Simulation summary

BaPbSn intermetallic in P2/m was studied in HSE06 with spin-orbit coupling, where its inversion energy by HSE06 (negative if inverted) equals -1.97 eV.
FeAlSb in F-43m was studied in r2SCAN+rVV10, where its density equals 6.26 g/cm³, its energy above competing phases equals 237 meV/atom, its cohesive energy equals 3.77 eV/atom and its states at Fermi level equals 0.49 per eV per atom.